We ran r2SCAN+rVV10 with HSE06 band edges on Li₃Sb(111)/Mg₂Ge(111) and found that its valence band discontinuity ΔEv (positive if higher in Li₃Sb) is -0.0463 eV and its conduction band discontinuity ΔEc (positive if higher in Li₃Sb) is 0.561 eV.
We ran r2SCAN+rVV10 with HSE06 band edges on InN(101̄0)/PbZrO₃(011), coincidence cell 3 and found that its valence band discontinuity ΔEv (positive if higher in InN) is 0.425 eV and its conduction band discontinuity ΔEc (positive if higher in InN) is -2.42 eV.
When BiGaO₃(010)/La₄Ti₃O₁₂(0001) is calculated with r2SCAN+rVV10 with HSE06 band edges, the valence band discontinuity ΔEv (positive if higher in BiGaO₃) is 0.760 eV and the conduction band discontinuity ΔEc (positive if higher in BiGaO₃) is -0.794 eV.
We ran r2SCAN+rVV10 with HSE06 band edges on LiF(100)/NiO(100) and found that its valence band discontinuity ΔEv (positive if higher in LiF) is -4.26 eV and its conduction band discontinuity ΔEc (positive if higher in LiF) is 2.96 eV.
When P63mc CdBr2(0001) [4H polytype] on F-43m GaAs(111)A, fit 2 is calculated with r2SCAN+rVV10 with HSE06 band edges, the valence band discontinuity ΔEv (positive if higher in CdBr₂) is -3.59 eV and the conduction band discontinuity ΔEc (positive if higher in CdBr₂) is -1.01 eV.
We ran r2SCAN+rVV10 with HSE06 band edges on tetragonal ZrO₂(101)/Zn₂SnO₄(101) [spinel (111)], coincidence cell 2 and found that its valence band discontinuity ΔEv (positive if higher in ZrO₂) is -0.888 eV and its conduction band discontinuity ΔEc (positive if higher in ZrO₂) is 1.99 eV.
We ran r2SCAN+rVV10 with HSE06 band edges on GaSb(110)/SrGd₂O₄(001) (remark: 4f levels left out) and found that its valence band discontinuity ΔEv (positive if higher in GaSb) is 2.95 eV and its conduction band discontinuity ΔEc (positive if higher in GaSb) is -1.53 eV.
When Pca21 HfO2(100) on P-3m1 SrZn2P2(0001) is calculated with r2SCAN+rVV10 with HSE06 band edges, the valence band discontinuity ΔEv (positive if higher in HfO₂) is -3.89 eV and the conduction band discontinuity ΔEc (positive if higher in HfO₂) is 0.709 eV.
We ran r2SCAN+rVV10 with HSE06 band edges on hexagonal Si₃N₄(101̄0)/SrGeTeO₆(112̄2) and found that its valence band discontinuity ΔEv (positive if higher in Si₃N₄) is 2.47 eV and its conduction band discontinuity ΔEc (positive if higher in Si₃N₄) is 3.01 eV.
We ran r2SCAN+rVV10 with HSE06 band edges on R-3c Al2O3(0001) on Fm-3m CdO(100) and found that its valence band discontinuity ΔEv (positive if higher in Al₂O₃) is -1.70 eV and its conduction band discontinuity ΔEc (positive if higher in Al₂O₃) is 5.61 eV.
When LiCl(100)/PtP₂(100) is calculated with r2SCAN+rVV10 with HSE06 band edges, the valence band discontinuity ΔEv (positive if higher in LiCl) is -2.18 eV and the conduction band discontinuity ΔEc (positive if higher in LiCl) is 3.96 eV.
We ran r2SCAN+rVV10 with HSE06 band edges on Na₂Se(111)/Mg₂Sn(111) and found that its valence band discontinuity ΔEv (positive if higher in Na₂Se) is -2.91 eV and its conduction band discontinuity ΔEc (positive if higher in Na₂Se) is 0.000363 eV.
We ran r2SCAN+rVV10 with HSE06 band edges on CaSb₂O₆(101̄1)/SrSb₂O₆(101̄1) and found that its valence band discontinuity ΔEv (positive if higher in CaSb₂O₆) is 0.0954 eV and its conduction band discontinuity ΔEc (positive if higher in CaSb₂O₆) is 0.0443 eV.
When Fm-3m SrO(100) on Fm-3m LiCl(100), fit 2 is calculated with r2SCAN+rVV10 with HSE06 band edges, the valence band discontinuity ΔEv (positive if higher in SrO) is 2.68 eV and the conduction band discontinuity ΔEc (positive if higher in SrO) is -0.436 eV.
We ran r2SCAN+rVV10 with HSE06 band edges on Fm-3m NaCl(100) on Fd-3m Si(111), fit 4 and found that its valence band discontinuity ΔEv (positive if higher in NaCl) is -4.24 eV and its conduction band discontinuity ΔEc (positive if higher in NaCl) is 1.33 eV.
When KZnF₃(100)/BaHfN₂(001) is calculated with r2SCAN+rVV10 with HSE06 band edges, the valence band discontinuity ΔEv (positive if higher in KZnF₃) is -3.42 eV and the conduction band discontinuity ΔEc (positive if higher in KZnF₃) is 0.812 eV.
When CaZrO₃(010)/tetragonal BaTiO₃(100) is calculated with r2SCAN+rVV10 with HSE06 band edges, the valence band discontinuity ΔEv (positive if higher in CaZrO₃) is -0.530 eV and the conduction band discontinuity ΔEc (positive if higher in CaZrO₃) is 1.82 eV.
When Cu₂CdSnTe₄(001)/SrTiO₃(100) is calculated with r2SCAN+rVV10 with HSE06 band edges, the valence band discontinuity ΔEv (positive if higher in Cu₂CdSnTe₄) is 1.72 eV and the conduction band discontinuity ΔEc (positive if higher in Cu₂CdSnTe₄) is -1.11 eV.
When F-43m ZnSe(110) on Cm ScAl3N4(010) [wurtzite (11-20)] is calculated with r2SCAN+rVV10 with HSE06 band edges, the valence band discontinuity ΔEv (positive if higher in ZnSe) is 0.751 eV and the conduction band discontinuity ΔEc (positive if higher in ZnSe) is -1.95 eV.
When Fm-3m BaS(100) on Pnma Rb2ZnCl4(001) is calculated with r2SCAN+rVV10 with HSE06 band edges, the valence band discontinuity ΔEv (positive if higher in BaS) is 2.65 eV and the conduction band discontinuity ΔEc (positive if higher in BaS) is -0.245 eV.
We ran r2SCAN+rVV10 with HSE06 band edges on NaCl(100)/DyCl₃(001) (remark: 4f levels left out) and found that its valence band discontinuity ΔEv (positive if higher in NaCl) is 1.10 eV and its conduction band discontinuity ΔEc (positive if higher in NaCl) is 3.00 eV.
We ran r2SCAN+rVV10 with HSE06 band edges on CaHI(001)/CaMg₂Sb₂(0001) and found that its valence band discontinuity ΔEv (positive if higher in CaHI) is -3.32 eV and its conduction band discontinuity ΔEc (positive if higher in CaHI) is -0.584 eV.
We ran r2SCAN+rVV10 with HSE06 band edges on BeSe(100)/CaWO₄(001) and found that its valence band discontinuity ΔEv (positive if higher in BeSe) is 3.60 eV and its conduction band discontinuity ΔEc (positive if higher in BeSe) is 1.35 eV.
When BeO(112̄0)/RbHoSe₂(0001), coincidence cell 2 is calculated with r2SCAN+rVV10 with HSE06 band edges (remark: 4f levels left out), the valence band discontinuity ΔEv (positive if higher in BeO) is -6.44 eV and the conduction band discontinuity ΔEc (positive if higher in BeO) is 0.594 eV.
We ran r2SCAN+rVV10 with HSE06 band edges on PbSe(100)/LaP(100) and found that its valence band discontinuity ΔEv (positive if higher in PbSe) is 0.456 eV and its conduction band discontinuity ΔEc (positive if higher in PbSe) is 0.692 eV.
When SrTe(100)/PbTe(100) is calculated with r2SCAN+rVV10 with HSE06 band edges, the valence band discontinuity ΔEv (positive if higher in SrTe) is -0.572 eV and the conduction band discontinuity ΔEc (positive if higher in SrTe) is 1.24 eV.
When SrF₂(110)/ZnCl₂(010) is calculated with r2SCAN+rVV10 with HSE06 band edges, the valence band discontinuity ΔEv (positive if higher in SrF₂) is -1.58 eV and the conduction band discontinuity ΔEc (positive if higher in SrF₂) is 1.92 eV.
When Co₃O₄(100)/CoAl₂O₄(100) is calculated with r2SCAN+rVV10 with HSE06 band edges, the valence band discontinuity ΔEv (positive if higher in Co₃O₄) is 0.159 eV and the conduction band discontinuity ΔEc (positive if higher in Co₃O₄) is -1.73 eV.
When RbF(100)/CaZrO₃(001), coincidence cell 2 is calculated with r2SCAN+rVV10 with HSE06 band edges, the valence band discontinuity ΔEv (positive if higher in RbF) is -3.03 eV and the conduction band discontinuity ΔEc (positive if higher in RbF) is -0.925 eV.
We ran r2SCAN+rVV10 with HSE06 band edges on NaF(100)/Ba₂ZrS₄(001) and found that its valence band discontinuity ΔEv (positive if higher in NaF) is -4.29 eV and its conduction band discontinuity ΔEc (positive if higher in NaF) is 3.18 eV.
When CaS(100)/ZnAl₂Se₄(001), coincidence cell 2 is calculated with r2SCAN+rVV10 with HSE06 band edges, the valence band discontinuity ΔEv (positive if higher in CaS) is -0.839 eV and the conduction band discontinuity ΔEc (positive if higher in CaS) is -0.672 eV.
When Pnma NaMgF3(010) on I41/a SrWO4(001) is calculated with r2SCAN+rVV10 with HSE06 band edges, the valence band discontinuity ΔEv (positive if higher in NaMgF₃) is -1.38 eV and the conduction band discontinuity ΔEc (positive if higher in NaMgF₃) is 2.28 eV.